Simulation summary

| crystal | system | method | remark | segregation energy from a substitutional site in bulk MoSi2 (negative if bound) (most stable site) [eV] |
|---|---|---|---|---|
| Cl-for-Mo substitution at the (103)[010] symmetric tilt grain boundary in MoSi2 with the C11b structure | one solute atom per 0.99 nm² | r2SCAN | not checked against measurements | -0.90 |
| chlorine substituted on an Mo site at the coincidence interface of tetragonal MoSi2(110) with O-terminated low (α) quartz SiO2(0001) | one solute atom per 1.59 nm², matched at 9:7 surface cells, rotated by 19°, SiO2 strained by 4.4% and 4% | r2SCAN | not checked against measurements; an idealized interface, with no sites tried inside the SiO2; the partner has distorted; a lower, rearranged form isn't counted; the solute relaxes over 1 Å off that site | -7.51 |